First-principles data

compound  space group  theory  effective magnetic moment of the free f ion at 300 K [μB]
Sm2O3 (samarium oxide)  Ia-3  the free ion's multiplets  1.6
Li-Tb-Ir compound LiTb2Ir2  Immm  the free ion's multiplets  9.7